DFT results

crystal & space group & case & theory & remark & result \\
\hline
clean Si-Co-Si trilayer-terminated CoSi$_2$(111) & - & N atom (bonded to 2 C and Si, and to Si of the surface) of intact adsorbed SiMe3(NMe2), areal coverage of 0.91 per square nanometer & RPBE ΔSCF on r²SCAN+rVV10 geometries & not checked against measurements & N 1s BE shift from N attached to 2 C and one Si in TMSDMA vapor, after addition of the adsorbate-free substrate's work function 0.98 eV \\
bare C54-phase TiSi$_2$(001) & - & N atom (bonded to 2 C and Hf; one of 2 alike) of intact adsorbed Hf(NMe2)4, areal coverage of 0.64 per square nanometer & RPBE ΔSCF on r²SCAN+rVV10 geometries & not checked against measurements; the thin slab distorts; the surface is metastable, as it has a lower form & N 1s XPS chemical shift vs. N bonded to 2 C and Hf in tetrakis(dimethylamido)hafnium vapor with the work function of the adsorbate-free surface added -1.02 eV \\
bare (0001)-oriented ruthenium surface & - & N atom (in C6H18N3Si; bonded to 2 C and Si) of reacted SiH(NMe2)3 (split into C6H18N3Si (on Ru) and H (on Ru)), areal coverage of 0.99 per square nanometer & r²SCAN ΔSCF on r²SCAN+rVV10 geometries & not checked against measurements; other products may be lower; the hole is probably overscreened in this small cell & ΔBE(N 1s) vs. N bonded to 2 C and Si in SiH(NMe2)3(g) (adsorbate-free surface work function added) -0.27 eV; final-state (screening) part of the N 1s shift (relative to N bonded to 2 C and Si in gaseous SiH(NMe2)3, after adding the adsorbate-free surface's work function) -1.84 eV \\
β-gallium(III) oxide & - & vacancy-N pair (V$_{\mathrm{O}}$–N$_{\mathrm{O}}$), charge -1, on the O site with 3 Ga at 1.84 to 1.94 Å and the O site with 4 Ga at 1.87 to 2.07 Å, atom: N with 4 Ga at 1.86 to 1.98 Å, part of the defect & PBEsol ΔSCF on r²SCAN geometries & such values missed their lab check & N 1s core-level binding energy shift relative to substitutional N on the O site in charge state -1 0.24 eV \\
beta-silicon nitride & - & P-C pair (P$_{\mathrm{Si}}$–C$_{\mathrm{Si}}$), charge -1, atom: N with 1 P at 1.54 Å and 1 Si at 1.66 Å, 1.5 Å from the defect & r²SCAN ΔSCF & such values missed their lab check & nitrogen 1s core-electron binding energy minus its value at the same site in the defect-free lattice -1.71 eV; N 1s XPS chemical shift vs. the mean of all nitrogen sites in the defect-free crystal -1.61 eV; initial-state component of the nitrogen 1s XPS chemical shift, referenced to the same crystallographic site in the defect-free host -1.69 eV; screening contribution to the N 1s binding-energy shift with respect to the corresponding site in the pristine crystal -0.02 eV \\
SiO$_2$/GaN stack with interfaces on the polar GaN faces & - & N atom (bonded to 4 Ga at 1.94 to 1.95 Å; 5.0 Å from the defect's centre; 4.0 Å into the GaN from the interface at the Ga face (0001) of GaN) at interstitial H (charge -1; 5.2 Å into the GaN from the interface at the Ga face (0001) of GaN) in a stack & HSE06 ΔSCF & atoms' shifts narrowly missed their lab check; one small model of the interface & E$_B$(N 1s) − ⟨E$_B$⟩(N 1s inside defect-free GaN) -0.36 eV \\
pristine NiAl(110) & - & N atom (in C6H18N3Si; bonded to 2 C and Si, and to Al of the surface; one of 2 alike) of reacted SiH(NMe2)3 (split into C6H18N3Si (on Al and Ni) and H (on Ni)), areal coverage of 1.08 per square nanometer & r²SCAN ΔSCF on r²SCAN+rVV10 geometries & not checked against measurements; other products may be lower; the hole is probably overscreened in this small cell & ΔBE(N 1s) vs. N bonded to 2 C and Si in SiH(NMe2)3(g) (adsorbate-free surface work function added) 0.39 eV; final-state (screening) part of the N 1s shift (relative to N bonded to 2 C and Si in gaseous SiH(NMe2)3, after adding the adsorbate-free surface's work function) -2.37 eV \\
bare monoclinic ZrO2(-111) & - & N atom (in C6H18N3Zr; bonded to 2 C and Zr) of reacted Zr(NMe2)4 (split into C6H18N3Zr (on O and Zr) and C2H6N (on Zr)), coverage 0.75 per nm² & PBEsol ΔSCF on r²SCAN+rVV10 geometries & not checked against measurements; other products may be lower & N 1s core-level shift relative to N bonded to 2 C and Zr in gas-phase Zr(NMe2)4 0.00 eV \\
Ir(111) slab with a p(2×2) array of O adatoms in threefold fcc positions (¼ monolayer) & - & N atom (bonded to 2 C and Hf; N-C 1.45 Å, N-Hf 2.09 Å) of intact adsorbed HfCp(NMe2)3, areal coverage of 0.98 per square nanometer & RPBE ΔSCF on r²SCAN+rVV10 geometries & not checked against measurements; the hole is probably overscreened in this small cell; a charge-transfer final state, so the main line may lie higher & N 1s core-level shift relative to N bonded to 2 C and Hf in gas-phase HfCp(NMe2)3, with the work function of the adsorbate-free surface added 0.19 eV \\
($\bar{1}$11)-oriented monoclinic HfO$_2$ after surface hydroxylation (2.3 × 10¹⁴ terminal and 2.3 × 10¹⁴ bridging OH groups/cm²) & - & N atom (in C6H18N3Zr; bonded to 2 C and Zr) of reacted Zr(NMe2)4 (split into C6H18N3Zr (on Hf and O) and C2H7N (with H from the slab, with no bond to the surface)), areal coverage of 0.76 per square nanometer & PBEsol ΔSCF on r²SCAN+rVV10 geometries & not checked against measurements; other products may be lower & N 1s core-level shift relative to N bonded to 2 C and Zr in gas-phase Zr(NMe2)4 -0.21 eV \\
Cu2O & Pn-3m & N on O's site next to a vacancy of O, charge -1, atom: N with 4 Cu at 1.81 Å, part of the defect & HSE06 ΔSCF on r²SCAN geometries & such values missed their lab check & N 1s core-level binding energy shift relative to substitutional N on the O site in charge state -1 0.13 eV \\
TiN(001)/a-HfO$_2$/TiN(001) stack with 5.2 extra O atoms per nm² & - & N atom (bonded to 1 Al at 1.86 Å and 3 Ti at 1.97 to 2.03 Å; bonded to the added Al; in the electrode's outer plane) at Al on Ti's site (0.9 Å outside the electrode's outer plane) in a stack & LAK ΔSCF on r²SCAN geometries & atoms' shifts narrowly missed their lab check; one small model of the interface; the stack has a lower, rebuilt form; includes a wider rearrangement of the stack; atoms move off their sites & E$_B$(N 1s, with defect) − E$_B$(N 1s, same atom without defect) -0.46 eV \\
2×1-reconstructed Si(100) slab with both atoms of every dimer singly F-terminated & - & N atom (in C5H5N; bonded to 2 C, and to Si of the surface) of reacted pyridine (inserted into a surface Si-Si bond), areal coverage of 0.85 per square nanometer & PBEsol ΔSCF on r²SCAN+rVV10 geometries & not checked against measurements; other products may be lower & core-level N 1s binding-energy shift (relative to N bonded to 2 C in gaseous pyridine) 0.14 eV \\
Si3N4 on the polar faces of GaN & - & N atom (bonded to 1 H at 1.03 Å, 2 Si at 1.83 to 1.88 Å and 1 Ga at 1.99 Å; 3.0 Å from the defect's centre; 1.0 Å into the amorphous Si3N4 from the interface at the Ga face (0001) of GaN) at an N vacancy (charge -1; 3.7 Å into the amorphous Si3N4 from the interface at the Ga face (0001) of GaN) in a stack & r²SCAN ΔSCF on HSE06 geometries & atoms' shifts narrowly missed their lab check; one small model of the interface; includes a wider rearrangement of the stack; atoms move off their sites; includes this model's interface dipole & E$_B$(N 1s) − ⟨E$_B$⟩(N 1s inside defect-free GaN) 0.97 eV \\
bare cubic TaN(100), distorted & - & N atom (bonded to H and 2 Si, and to Ta of the surface) of intact adsorbed SiMe3(NHSiMe3), coverage 0.65 per nm² & RPBE ΔSCF on r²SCAN+rVV10 geometries & not checked against measurements; the thin slab distorts; the surface is metastable, as it has a lower form; the slab is probably too thin, so it may be 0.4 eV off; at best metastable, as a reacted form is lower; the hole is probably overscreened in this small cell & core-level N 1s binding-energy shift (relative to N bonded to H and 2 Si in gaseous SiMe3(NHSiMe3), after adding the adsorbate-free surface's work function) -0.14 eV \\
wurtzite gallium nitride & P6$_3$mc, hexagonal & Ga self-interstitial (Ga$_{\mathrm{i}}$), charge +1, atom: N with 5 Ga at 2.01 to 2.10 Å, 2.1 Å from the defect & PBEsol ΔSCF on r²SCAN geometries & such values missed their lab check & N 1s binding energy shift with respect to the pristine bulk 0.74 eV \\